Computed values

At the GGA-PBEsol level, a 2-atom indium cluster adsorbed on θ-TaN(0001) whose next N sites are all filled by NH (most stable isomer lying flat on the surface) (remark: an idealized termination) shows a shortest In-In bond length in the cluster of 3.21 Å, a nearest-neighbor distance to a surface H atom of 2.39 Å, a cluster net charge from Bader analysis of 1.03 e, a cluster net spin magnetic moment from Hirshfeld analysis of 0.0 μB and an adhesion energy of the cluster to the support, without cluster relaxation energy (positive = attractive) of 2.32 eV.

At the binary-encounter-Bethe (BEB) theory on Hartree-Fock orbitals with an ωB97M-V threshold level, gaseous Ge(hmds)2 (name: bis(bis(trimethylsilyl)amido)germanium) (remark: not checked against measurements) shows an energy of the electron-impact ionisation cross-section maximum of 72 eV.

At the HISS level, the phosphorus-vacancy pair (P(Si)–V(N)) in beta-trisilicon tetranitride (3-coordinate N site, mean N–Si bond length 1.74 Å, spin-only moments 1 μB (charge -1) and 0 μB (charge -2)) (remark: one charge is never the lowest (negative U); other motions may carry the capture; the carrier changes its orbital on the way; such barriers missed their lab check, and real ones can be far lower) shows a ΔE_b for h⁺ capture (Marcus), initial charge state -2 of 1.80 eV.

According to LAK on r2SCAN geometries, an O atom (bonded to 1 In and 3 Zn; 3.13 Å from the defect) at interstitial H (charge -1; as H on metal; nearest metals Zn at 1.8 Å, In at 1.9 Å, Zn at 2.3 Å, Zn at 2.9 Å and In at 3.5 Å) in amorphous In-Zn oxide (In:Zn = 2:1) (remark: such values missed their lab check; a learned potential made the glass; usually not the lowest form at this charge) has a ¹⁷O C_Q of 1.92 MHz.

According to r²SCAN, a Zn atom (bonded to 4 O; 3.73 Å from the defect) at an O vacancy (charge 0; the missing O was bonded to 2 In and 2 Zn; nearest metals In at 1.8 Å, In at 1.9 Å, Zn at 2.0 Å, Zn at 2.6 Å and Ga at 3.7 Å) in amorphous In-Ga-Zn oxide (In:Ga:Zn = 5:1:6) (remark: not checked against measurements; a learned potential made the glass; with the core hole its sign may differ) has an initial-state Zn 1s binding energy relative to the average for zinc in the defect-free film of 0.14 eV and an initial-state contribution to the Zn 1s binding energy shift, referenced to the same atom with no defect present of 0.01 eV.

According to r²SCAN, 3C-SiC (F-43m) with V on 1.56% of the Si sites (7.6×10²⁰ cm⁻³) (periodic array of neutral dopants, at the undoped r2SCAN lattice, site symmetry -42m, no spin-orbit coupling) (remark: not checked against measurements; another form is close in energy, and other methods may prefer it) has a theoretical ⟨E⟩ − E_v of the majority-spin impurity band in the bandgap of 1.22 eV, a theoretical E_bottom(in-gap impurity band, majority spin) − E_V of 1.15 eV, a theoretical energy above E_v of the top of the majority-spin impurity band in the band gap of 1.28 eV, a fractional occupation of the majority-spin impurity band in the band gap of 100 %, a dopant (V) contribution to the spin-majority defect band in the gap of 82 % and a proportion of the impurity-induced majority-spin gap states on the vanadium atom's nearest neighbours of 4 %.

At the DD-PBE0 on HSE06 geometries level, scandium at the tin position (Sc(Sn)) in tetragonal rutile stannic oxide (charge +1, spin 1, about C2v symmetry, nucleus: Sc with 6 O at 2.01 to 2.27 Å, part of the defect, 2.27 Å from the atom with the most spin) shows a spin density integrated over the atom's Voronoi cell of -0.018 electrons.

At the rev-vdW-DF2 level, inward hopping of C atoms at the CoSi(100) surface with Co/Si termination (1.3 C nm⁻², initial state: lowest-energy site ≤ 2.15 Å deep, final state: lowest-energy site 2.15–4.3 Å deep) (remark: not checked against measurements; not the effective barrier, as the route passes a lower minimum that would trap the atom) shows a saddle-point energy relative to the initial site, ZPE not included of 1.87 eV.

According to r2SCAN on HSE06 geometries, the boron-germanium pair (B(C)–Ge(Si)) in 4H-carborundum (4H polytype, charge +1, spin 1, on the hexagonal site of Si and the quasi-cubic site of C, about C1 symmetry, nucleus: Si with 3 C at 1.87 to 1.88 Å and 1 B at 2.00 Å, 2.0 Å from the atom with the most spin) (remark: the ground state is unsure) has a spin density integrated over the atom's Voronoi cell of 0.061 electrons.

At the ωB97M-V/SMD//B3LYP-D4 level, aqueous PAA/HF oxidation of the edge SiH2-Si bond on an H-terminated Si10 cage representing Si(100) (3 more explicit waters, c(etchant) = 1 mol/L, etchant preassembled, oxidation in multiple steps) (remark: this method missed its lab check; the change with temperature is unreliable) shows a free energy of activation ΔG_act (80 °C, max. rise from reactants or any prior minimum) of 131.2 kJ/mol and a log10 of the Eyring rate constant per bond (s⁻¹) at 80 °C and 1 M preassociated etchant of -6.5.

According to r²SCAN, an O atom (bonded to 2 In and 1 Ga; 2.80 Å from the defect) at interstitial H (charge -1; as H on metal; nearest metals In at 1.8 Å, In at 2.0 Å, Ga at 2.7 Å, In at 3.5 Å and In at 3.6 Å) in In-Ga-O in the amorphous phase (In:Ga at. ratio 2:1) (remark: not checked against measurements; a learned potential made the glass; usually not the lowest form at this charge; includes a lasting rearrangement of the glass; without the cell's charged background, about 0.2 eV higher per unit of positive charge; with the core hole its sign may differ) has an initial-state O 1s binding energy relative to the average for oxygen in the defect-free film of 0.62 eV and an initial-state contribution to the O 1s binding energy shift, referenced to the same atom with no defect present of 0.25 eV.

At the harmonic transition-state theory on optB88-vdW//rev-vdW-DF2 level, O abstraction from HCOOH* forming CHOH* and O* on Ru(0001) functionalized with 2.5 acac per nm² (1.59 nm² cell, acac: acetylacetonate) (remark: the same calculation in rev-vdW-DF2 missed its lab check on clean surfaces' barriers) shows a lg(k_fwd/s⁻¹) at 200 °C of 5.8, a lg(k_fwd/s⁻¹) at 300 °C of 7.0, a lg(k_fwd/s⁻¹) at 400 °C of 7.9 and a log10 of the site-normalized backward rate constant in s⁻¹ at unit coverages, 300 °C of -0.3.

According to r²SCAN, an O atom (bonded to 1 In, 2 Ga and 1 Zn; to 1 In and 2 Ga without the defect; 3.10 Å from the defect) at an O vacancy with one H 2.3 Å away (charge -1; as H on metal; the missing O was bonded to 1 In and 2 Ga; the metals nearest to the vacant site are Ga at 1.5 Å, Zn at 1.6 Å, Zn at 2.3 Å, Ga at 2.5 Å and Ga at 3.0 Å) in InGaZnO4 in the amorphous state (remark: not checked against measurements; a learned potential made the glass; metals trap two of the electrons, and in HSE06 such forms are almost never as stable as charge +1; without the cell's charged background, about 0.2 eV higher per unit of positive charge; with the core hole its sign may differ) has an initial-state O 1s binding energy relative to the average for oxygen in the defect-free film of 0.29 eV and an initial-state contribution to the O 1s binding energy shift, referenced to the same atom with no defect present of -0.25 eV.

At the PBEsol on HSE06 geometries level, vanadium at an interstitial site in zinc-blende SiGe (F-43m, #216) (an ordered alloy, charge +1, spin 2, about Td symmetry, nucleus: Ge with 4 Si at 2.38 to 2.40 Å, 4.89 Å from the atom with the most spin, mean of 4 alike) (remark: the ground state is unsure; not a gapped ground state in this method) shows a spin density integrated over the atom's Voronoi cell of 0.022 electrons.

According to DD-r2SCAN, the arsenic-iron pair (As(N)–Fe(Ga)) in alpha-gallium(III) nitride (lowest-energy configuration for each charge state) (remark: not checked against measurements) has a lowest eigenvalue of the elastic dipole tensor in charge state -1, with the Fermi level at the VBM (positive for lattice expansion) of 23.5 eV, a median eigenvalue of P_ij for q = -1 and E_F = E_v (positive = lattice expansion) of 24.3 eV and a P_max(q = -1, E_F = E_VBM), largest eigenvalue of the elastic dipole tensor (positive = expansion) of 24.8 eV.

According to r²SCAN, Er on Zn's site in MgZn3Se4 (P-43m) (an ordered alloy) has a Bader charge of the Er atom in charge state +1 of 1.87 e.